Computed values

We ran mBJ on AgBi3O6 (space group P2/m) (remark: doubtful) and found that its hole conductivity effective mass (directional harmonic mean) is 2.834 m_0. We ran DFT-r2SCAN on LuSiO (space group R-3m) ([11-20]–[1-100] shear strain: +3.38%) and found that its hole conductivity effective mass (directional harmonic mean) is 0.613 m_0, its energy relative to the unstrained structure is 4.098 meV/atom and its shear stress is 2.396 GPa. When acetonitrile (C2H3N) (space group P21/c) is calculated with r2SCAN+D3(BJ)-ATM (remark: doubtful), the hole conductivity effective mass (directional harmonic mean) is 5.835 m_0. We ran rev-vdW-DF2 on ordered TaInOBr0.5Cl3.5 (space group P1) and found that its hole conductivity effective mass (directional harmonic mean) is 0.614 m_0.